First-principles data

crystal, symmetry, system, functional, theoretical band gap [eV]
rhombohedral As1 Br1 Sr2, R3̄m, (0001)-plane biaxial strain: +2.4%, WC, 1.52